Task: estimate the transition-state theory on HSE06-D3(BJ)//r2SCAN+rVV10 result for the reaction O-SiMe2(NMe2)* + MeOH → O-SiMe2(OMe)* + HNMe2 (co-reactant's ligand exchange; following O-H* + SiMe2(NMe2)2 → O-SiMe2(NMe2)* + HNMe2; the grafted Si is bonded to one O of the surface) on hydroxylated α-cristobalite SiO$_2$(101) with 4.9 single silanols per nm² (periodic surface cell, 1.63 nm²) (remark: r2SCAN+rVV10 missed its lab check on barriers; a higher saddle may lie on the way).
Answer: log10 of the surface reaction rate constant in s⁻¹, starting from the adsorbed state, at 100 °C -4.9, log10 of the surface reaction rate constant in s⁻¹, starting from the adsorbed state, at 200 °C -1.2, log10 of the surface reaction rate constant in s⁻¹, starting from the adsorbed state, at 300 °C 1.2 and log10 of the surface reaction rate constant in s⁻¹, starting from the adsorbed state, at 400 °C 2.9

Q: What does r²SCAN give for an O atom (bonded to 1 In, 1 Ga and 1 Zn; 2.77 Å from the defect) at an O vacancy holding one H (charge +1; as H on metal; the missing O was bonded to 2 Ga and 1 Zn; nearest metals Ga at 1.7 Å, Zn at 1.8 Å, Ga at 2.1 Å, Zn at 3.6 Å and In at 3.6 Å) in amorphous phase of InGaZnO$_4$ (3 K/ps quench) (remark: such values missed their lab check; a learned potential made the glass; includes a lasting rearrangement of the glass)?
A: The oxygen-17 quadrupolar coupling C_Q is 3.39 MHz and the electric field gradient asymmetry parameter is 0.80.

Q: What does optB88-vdW//rev-vdW-DF2 give for the reaction MeCpH* → (MeCp)* + H* on Ru(0001) (MeCpH: 1-methylcyclopentadiene) (remark: not checked against measurements)?
A: The Δ$_r$E for separately adsorbed species is -0.62 eV.

Task: estimate the rev-vdW-DF2 result for an ordered monolayer of the thiol C2H6S (R-SH → RS* + H*, R = ethyl, H* on a surface anion) on pristine m-HfO$_2$(001) (remark: not checked against measurements; a small difference, which magnifies errors).
Answer: differential reaction energy per molecule from 2.53 to 3.79 molecules/nm² (negative = favorable) -1.1 eV

Q: What does ωB97M-V//r2SCAN+rVV10 with a CCSD(T) cluster correction give for the reaction Si-H* + SiH4 → Si-SiH3* + H2 on Si(100)-(2×1):H with one H per dimer atom (simulation cell cross-section 1.18 nm²) (remark: r2SCAN+rVV10 missed its lab check on barriers)?
A: The E$_{TS}$ relative to the separated reactants is 2.67 eV.

Q: What does CCSD(T)//PBE0-D3(BJ) give for the gas-phase reaction Al(CH3CH(CH2)CH3)2(CH3O) → Al(CH3CH(CH2)CH3)(CH3O) + CH3CH(CH2)CH3 (remark: not checked against measurements)?
A: The enthalpy change for the reaction at 298 K is 327.0 kJ/mol.

Q: What does HSE06-D3(BJ)//r2SCAN+rVV10 give for the reaction NH3(g) → NH2* + H* (dissociative adsorption; NH2 goes to the Ga atom and H to the N atom) at two bonded surface atoms (bare Ga and bare N) on clean GaN(10-10), strained by −3.0% in its plane (1.24 nm² cell) (remark: not checked against measurements)?
A: The reactant adsorption energy (negative if bound) is -1.75 eV and the E$_{rxn}$ (product vs. separated reactants) is -2.52 eV.

Task: estimate the r2SCAN+rVV10 result for the ligand transfer F* + TiCl4 → Cl* + TiFCl3, which hands Cl to a top Al atom (originally bonded to 6 F) on 6-fold site of α-AlF$_3$(01-12) (1.92 nm^2 surface supercell).
Answer: r(Cl–Al) for the newly formed bond, product 2.14 Å

Task: estimate the PBE0-D3(BJ) on r2SCAN+rVV10 geometries result for one Xe atom in borophosphosilicate glass with three B and two P to 14 Si (modelled as Si28B6P4O75) (at one cell's lowest site, centred 2.86 Å from the nearest atom of the undisturbed glass, closest contact Xe to O 3.22 Å) (remark: not checked against measurements; the glass is a bond-switching model).
Answer: insertion energy (from the gas phase, negative when bound) -0.03 eV

Task: estimate the rev-vdW-DF2 result for an ordered monolayer of the amine C10H6F17N (R-NH2 → RNH2*, R = 1H,1H,2H,2H-perfluorodecyl) on adsorbate-free Mo(110) surface (remark: this kind of calculation missed its lab check).
Answer: packing density with the lowest energy per molecule among 2.38, 2.86 and 3.58 2.38 molecules/nm²

Task: estimate the r2SCAN+rVV10//rev-vdW-DF2 result for SiH$_2$OH on W(110) (remark: the same calculation in rev-vdW-DF2 missed its lab check).
Answer: ΔE$_{form}$ with H$_2$O, SiH$_4$ and H$_2$ gases as the energy reference -3.52 eV

Task: estimate the optB88-vdW//rev-vdW-DF2 result for the adsorbate cyclo[CH$_2$CH$_2$CH$_2$CH$_2$CHCH] on a TiN(100) slab with N and Ti both in the terminating layer (remark: the same calculation in rev-vdW-DF2 missed its lab check).
Answer: ΔE$_{ads}$ (negative for stable adsorption) -0.81 eV and formation energy w.r.t. CH$_4$(g) + H$_2$(g) 4.40 eV